Calculated properties

GeSiC₂ [#187] was studied in rev-vdW-DF2 (remark: without LO-TO splitting), where its maximum zone-center phonon frequency (no LO-TO splitting) equals 913 1/cm.
Within PET-OMat-S (machine-learned potential), Hg2SeTe [R3m] (+3% biaxial strain in the (11-20) plane) (remark: without LO-TO splitting) is found to have a maximum zone-center phonon frequency (no LO-TO splitting) of 145 1/cm.
Within r2SCAN meta-GGA, iron thiogermanate (Fe₂GeS₄) [#121] (remark: without LO-TO splitting) is found to have a maximum zone-center phonon frequency (no LO-TO splitting) of 368 1/cm.
Within GFN1-xTB (tight binding), SnSi₂Ge₃ [#8] (biaxially strained by +2% in the (001) plane, cell otherwise fixed) (remark: without LO-TO splitting) is found to have a maximum zone-center phonon frequency (no LO-TO splitting) of 368 1/cm.
Within MACE-MPA-0 (machine-learned potential), Ag7Sn [Fm-3m] (remark: without LO-TO splitting) is found to have a maximum zone-center phonon frequency (no LO-TO splitting) of 136 1/cm.
Hf₂PtSe₃STe₂ [#8] ((001) in-plane biaxial strain of +2%) was studied in SevenNet-l3i5+D3(BJ) (machine-learned potential) (remark: without LO-TO splitting), where its maximum zone-center phonon frequency (no LO-TO splitting) equals 296 1/cm.
Within DFT (PBEsol), GaIn₃As₂PSb [#8] (remark: without LO-TO splitting) is found to have a maximum zone-center phonon frequency (no LO-TO splitting) of 297 1/cm.
Within DFT (PBEsol), Na2YAuI5Br [P1] (remark: without LO-TO splitting) is found to have a maximum zone-center phonon frequency (no LO-TO splitting) of 194 1/cm.